DFT results

LaPt2Zn9 (space group I41/amd) by DFT (r2SCAN) → spectral width of the indefinite-permittivity range 0.00 eV, average imaginary part of the interband relative permittivity (800–2500 nm) 54
ZrNiCu (space group I4mm) by DFT (r2SCAN) → spectral width of the indefinite-permittivity range 0.00 eV, average imaginary part of the interband relative permittivity (800–2500 nm) 14
Ni3PtGa2 (space group Cmmm) by DFT (r2SCAN) → spectral width of the indefinite-permittivity range 0.00 eV, average imaginary part of the interband relative permittivity (800–2500 nm) 45
YCuSi (space group P63/mmc) by DFT (r2SCAN) → spectral width of the indefinite-permittivity range 0.17 eV, average imaginary part of the interband relative permittivity (800–2500 nm) 31
Mg₂Pt₂Al (space group Immm) by DFT (r2SCAN) → spectral width of the indefinite-permittivity range 1.13 eV, average imaginary part of the interband relative permittivity (800–2500 nm) 16
LaY5Cu4 (space group P4/mmm) by DFT (r2SCAN) → spectral width of the indefinite-permittivity range 0.00 eV, average imaginary part of the interband relative permittivity (800–2500 nm) 39
Au₆ZnGa₂ (space group C2/m) by DFT (r2SCAN) → spectral width of the indefinite-permittivity range 0.00 eV, average imaginary part of the interband relative permittivity (800–2500 nm) 64
Zr₆InSb₂ (space group P-62m) by DFT (r2SCAN) → spectral width of the indefinite-permittivity range 0.00 eV, average imaginary part of the interband relative permittivity (800–2500 nm) 33
TaRh₅Al₄ (space group P4/mmm) by DFT (r2SCAN) → spectral width of the indefinite-permittivity range 0.00 eV, average imaginary part of the interband relative permittivity (800–2500 nm) 27
Ta₃W₄Mo₂ (space group P-3m1) by DFT (r2SCAN) → spectral width of the indefinite-permittivity range 0.00 eV, average imaginary part of the interband relative permittivity (800–2500 nm) 37
Ca₂Au₄Zn₅ (space group Fmmm) by DFT (r2SCAN) → spectral width of the indefinite-permittivity range 0.00 eV, average imaginary part of the interband relative permittivity (800–2500 nm) 37
Pt₂Sb (space group Cmc2₁) by DFT (r2SCAN) → spectral width of the indefinite-permittivity range 0.00 eV, average imaginary part of the interband relative permittivity (800–2500 nm) 48
Sr₂IrZn₂ (space group C2/m) by DFT (r2SCAN) → spectral width of the indefinite-permittivity range 0.00 eV, average imaginary part of the interband relative permittivity (800–2500 nm) 25
RbYCu₂Sb₂ (space group P-3m1) by r2SCAN+rVV10 → spectral width of the indefinite-permittivity range 0.38 eV, average imaginary part of the interband relative permittivity (800–2500 nm) 1.7
Sc₅PdCu₄ (space group P4/mmm) by DFT (r2SCAN) → spectral width of the indefinite-permittivity range 0.00 eV, average imaginary part of the interband relative permittivity (800–2500 nm) 21
Y3Ru2Au (space group P4/mmm) by DFT (r2SCAN) → spectral width of the indefinite-permittivity range 0.00 eV, average imaginary part of the interband relative permittivity (800–2500 nm) 35
Zr3Zn4 (space group I4/mmm) by DFT (r2SCAN) → spectral width of the indefinite-permittivity range 0.00 eV, average imaginary part of the interband relative permittivity (800–2500 nm) 42
Y₂Ir₃CuGe₄ (space group P-4m2) by DFT (r2SCAN) → spectral width of the indefinite-permittivity range 0.00 eV, average imaginary part of the interband relative permittivity (800–2500 nm) 44
Sc₃GeTe₂ (space group C2/c) by DFT (r2SCAN) → spectral width of the indefinite-permittivity range 0.00 eV, average imaginary part of the interband relative permittivity (800–2500 nm) 6.7
ScSnH (space group P-6m2) by DFT (r2SCAN) → spectral width of the indefinite-permittivity range 0.60 eV, average imaginary part of the interband relative permittivity (800–2500 nm) 7.2
PtZn2 (space group Cmcm) by DFT (r2SCAN) → spectral width of the indefinite-permittivity range 0.00 eV, average imaginary part of the interband relative permittivity (800–2500 nm) 37
Ca4Cu3In (space group Pmm2) by DFT (r2SCAN) → spectral width of the indefinite-permittivity range 0.00 eV, average imaginary part of the interband relative permittivity (800–2500 nm) 33
Sr2AgZn3 (space group Imm2) by DFT (r2SCAN) → spectral width of the indefinite-permittivity range 0.00 eV, average imaginary part of the interband relative permittivity (800–2500 nm) 26
Hf₂CoAl₈ (space group P4/mmm) by DFT (r2SCAN) → spectral width of the indefinite-permittivity range 0.00 eV, average imaginary part of the interband relative permittivity (800–2500 nm) 33